Calculated properties

monoclinic KSnPS₄ (P2₁/c), self-localized electron by r2SCAN => polaron binding energy 0.38 eV, E_c − E_t 1.72 eV, lattice deformation energy 1.34 eV